First-principles data

KHBr2 (I4/mcm), (100) face, t_film = 3.6 Å; HSE06 hybrid DFT; electron affinity 1.7 eV